Computed values

At the r²SCAN level, BaAu4Al8Ge (barium gold aluminum germanide) (P4mm, No. 99) shows a wavelength of the dip in R(λ) of 580 nm and a reflectivity at the dip wavelength of 35 %.